With r²SCAN+U, we obtain for V₂(PO₄)₃ (space group P-1) a N_V (300 K) of 8e+20 cm^-3, a ΔE to next VB (same spin) of 0.12 eV and an energy offset to the valence-band maximum of the other spin channel of 1.02 eV. With DFT-r2SCAN, we obtain for Cs₄SrPu₃O₁₂ (space group Im-3m) a N_V (300 K) of 3.6e+19 cm^-3, a ΔE to next VB (same spin) of 0.25 eV and an energy offset to the valence-band maximum of the other spin channel of 1.05 eV. With DFT-r2SCAN, we obtain for CaPuO₂(SeO₃)₂ (space group P-1) a N_V (300 K) of 2.5e+20 cm^-3, a ΔE to next VB (same spin) of 0.02 eV and an energy offset to the valence-band maximum of the other spin channel of 0.04 eV. Calculations on Ce₂O₂BrCl (space group P4mm) with r²SCAN+U yield a N_V (300 K) of 5.2e+20 cm^-3, a ΔE to next VB (same spin) of 0.08 eV and an energy offset to the valence-band maximum of the other spin channel of 2.59 eV. Calculations on LiPb₂NiO₆ (space group P1) with r²SCAN+U yield a N_V (300 K) of 7.4e+19 cm^-3, a ΔE to next VB (same spin) of 0.76 eV and an energy offset to the valence-band maximum of the other spin channel of 0.80 eV. With DFT-r2SCAN, we obtain for MnSc3Se6 (space group R-3) a N_V (300 K) of 2.6e+20 cm^-3, a ΔE to next VB (same spin) of 0.03 eV and an energy offset to the valence-band maximum of the other spin channel of 0.25 eV. Calculations on Cs2FeSe2 (space group Ibam) with r²SCAN+rVV10 yield a N_V (300 K) of 1.4e+21 cm^-3, a ΔE to next VB (same spin) of 0.00 eV and an energy offset to the valence-band maximum of the other spin channel of 0.37 eV. With r²SCAN+U, we obtain for Rb2Ni3PdF12 (space group R-3m) a N_V (300 K) of 1.3e+20 cm^-3, a ΔE to next VB (same spin) of 0.29 eV and an energy offset to the valence-band maximum of the other spin channel of 0.23 eV. Calculations on SrAmO₄ (space group Pbcm) with DFT-r2SCAN yield a N_V (300 K) of 9.7e+19 cm^-3, a ΔE to next VB (same spin) of 0.00 eV and an energy offset to the valence-band maximum of the other spin channel of 1.08 eV. Calculations on Gd₃Sb₅O₁₂ (space group I-43m) with DFT-r2SCAN yield a N_V (300 K) of 8.5e+20 cm^-3, a ΔE to next VB (same spin) of 0.00 eV and an energy offset to the valence-band maximum of the other spin channel of 0.01 eV. With DFT-r2SCAN, we obtain for NaPuO2 (space group C2/c) a N_V (300 K) of 3.2e+20 cm^-3 and a ΔE to next VB (same spin) of 0.05 eV. With r²SCAN+U, we obtain for MgMoF₆ (space group R-3) a N_V (300 K) of 2.4e+21 cm^-3, a ΔE to next VB (same spin) of 0.00 eV and an energy offset to the valence-band maximum of the other spin channel of 2.96 eV.